| Crystal | System | Theory | Remark | Result |
|---|---|---|---|---|
| an isolated pair of neutral He and Ba atoms | lowest electronic state found, head-on collision, by centre-of-mass energy | scalar-relativistic Hartree-Fock | not checked against measurements | distance of closest approach (at 1000 eV) 0.2956 Å; distance of closest approach (at 3000 eV) 0.1716 Å |
| isolated system of one neutral bromine atom and one neutral osmium atom | lowest electronic state found, head-on collision, by centre-of-mass energy | scalar-relativistic PBE0 | not checked against measurements | distance of closest approach (at 300 eV) 0.926 Å; distance of closest approach (at 1000 eV) 0.685 Å; distance of closest approach (at 3000 eV) 0.506 Å |
| an isolated pair of neutral Ag and In atoms | lowest electronic state found, head-on collision, by centre-of-mass energy | scalar-relativistic LDA | not checked against measurements | distance of closest approach (at 1000 eV) 0.711 Å; distance of closest approach (at 3000 eV) 0.515 Å |
| isolated system of one neutral neon atom and one neutral iodine atom | lowest electronic state found, head-on collision, by centre-of-mass energy | scalar-relativistic ωB97M-V | not checked against measurements | distance of closest approach (at 1 eV) 2.213 Å; distance of closest approach (at 3 eV) 1.905 Å; distance of closest approach (at 10 eV) 1.553 Å; distance of closest approach (at 30 eV) 1.256 Å; distance of closest approach (at 100 eV) 0.981 Å; distance of closest approach (at 300 eV) 0.746 Å |
| isolated system of one neutral tantalum atom and one neutral osmium atom | lowest electronic state found, head-on collision, by centre-of-mass energy | scalar-relativistic r²SCAN | not checked against measurements; lacks spin-orbit coupling, which matters here | distance of closest approach (at 1 eV) 1.661 Å; distance of closest approach (at 3 eV) 1.625 Å; distance of closest approach (at 10 eV) 1.534 Å; distance of closest approach (at 30 eV) 1.393 Å; distance of closest approach (at 100 eV) 1.187 Å |
| isolated system of one neutral neon atom and one neutral palladium atom | lowest electronic state found, head-on collision, by centre-of-mass energy | scalar-relativistic LDA | not checked against measurements | distance of closest approach (at 1000 eV) 0.4837 Å; distance of closest approach (at 3000 eV) 0.3173 Å |
| an isolated pair of neutral He and Pb atoms | lowest electronic state found, head-on collision, by centre-of-mass energy | scalar-relativistic LDA | not checked against measurements; lacks spin-orbit coupling, which matters here | distance of closest approach (at 1 eV) 1.738 Å; distance of closest approach (at 3 eV) 1.506 Å; distance of closest approach (at 10 eV) 1.229 Å; distance of closest approach (at 30 eV) 0.975 Å; distance of closest approach (at 100 eV) 0.706 Å |
| isolated system of one neutral hydrogen atom and one neutral carbon atom | lowest electronic state found, head-on collision, by centre-of-mass energy | scalar-relativistic ωB97M-V | not checked against measurements | distance of closest approach (at 1000 eV) 0.0627 Å |